crystal	symmetry	case	theory	result
argutite (germanium dioxide)	-	(001)-oriented surface, film thickness 7.2 Å	LDA	EA 6.42 eV
InAs (indium arsenide)	-	(110) thin film, ~9 Å thick	LAK	theoretical E_gap 1.35 eV
β-silver bismuth selenide	-	neutral bismuth-site vacancy, 28-atom cell, μ_i = μ_i(pure element)	PBEsol	formation energy 1.47 eV
monoclinic CuAl3	C2/m	-	EAM (force field)	volume per atom 15.5 Å³ per atom